Computed values

## RhCuB (space group Fdd2)
r2SCAN results
heat of formation: -0.24 eV per atom

## Ruddlesden–Popper Ba₃Zr₂O₇ (001)
r2SCAN results
E_vac − E_VBM: 4.04 eV

## Li₂SrGeTe₄ (space group No. 121)
r2SCAN results
cell volume per atom: 30.8 Å^3/atom

## Rb2HfS3 (space group Pnma)
r2SCAN+rVV10 results
K_0: 28 GPa

## CuGa₂AsSe₂ (space group No. 119)
r2SCAN+rVV10 results
phonon thermal conductivity κ_ph in the direction where it is highest, from the Boltzmann equation with r2SCAN at 300 K: 11.76 W m-1 K-1

## La₆CoSn₂ (space group No. 38)
r2SCAN results
largest local moment: 1.57 Bohr magnetons
net magnetization: 0.00 T
absolute value of the spin polarization at E_F: 0.00 %
energy advantage of parallel spin alignment over the best alternative arrangement: -7 meV per magnetic atom

## AgGeON (space group Pmc21), (121) surface
r2SCAN results
remark: may be polar
specific surface energy: 1.32 J m-2

## barium tetrafluoroborate (space group No. 12)
HSE06 results
calculated band-gap energy: 10.59 eV

## Sr₂Zn₇Al (space group No. 115)
r2SCAN results
magnetization M: 0.00 μ_B/atom

## spinel mercury chromite
r2SCAN+U results
magnetization M: 0.86 μ_B/atom

## Y₂Cr₂O₇ (space group No. 88)
r2SCAN+U results
cell volume per atom: 11.2 Å^3/atom

## ordered Hg₀.₈Zn₀.₂S (space group No. 160)
r2SCAN results
density ρ: 6.92 g/cm^3
decomposition energy (negative if stable): 50 meV atom⁻¹
cohesive energy per atom: 2.15 eV per atom

## DyCo₂Ge₂ (space group No. 139)
r2SCAN results
remark: 4f moments left out
largest local moment: 0.90 Bohr magnetons
net magnetization: 0.00 T
absolute value of the spin polarization at E_F: 0.00 %
energy advantage of parallel spin alignment over the best alternative arrangement: -28 meV per magnetic atom

## Mn6Fe2Co (space group Amm2)
r2SCAN results
cell volume per atom: 12.9 Å^3/atom

## double perovskite NaLa₂RuO₆
r2SCAN results
G: 55 GPa
elastic modulus (E): 143 GPa

## TaRuSb (space group No. 216)
r2SCAN results
aa component of the lattice thermal conductivity tensor at 300 K (BTE with r2SCAN force constants): 22.43 W m-1 K-1
BTE-calculated b-direction phonon thermal conductivity κ_ph at 300 K in r2SCAN: 22.43 W m-1 K-1
r2SCAN BTE lattice thermal conductivity along c at 300 K: 22.43 W m-1 K-1
phonon mean free path at which the normalized cumulative κ_L reaches 0.5 (BTE with r2SCAN, T = 300 K): 55.3 nm
average LTC at 300 K excluding isotope scattering, from r2SCAN Boltzmann transport calculations: 22.74 W m-1 K-1
Γ_4ph/Γ_total of heat-carrying phonons at 300 K (r2SCAN, BTE): 3.0 %